Calculated properties

Ag3VSe4 (silver vanadium selenide) (P-43m); r2SCAN+rVV10; formation enthalpy: -0.33 eV atom⁻¹
LuWO4 (lutetium tungsten oxide) (I4_1/a); r2SCAN+U; formation enthalpy: -2.92 eV atom⁻¹
cubic double perovskite BaBiO3; DFT (r2SCAN); formation enthalpy: -1.97 eV atom⁻¹
RbCaAs (rubidium calcium arsenide) (P4/nmm); r2SCAN+rVV10; formation enthalpy: -1.04 eV atom⁻¹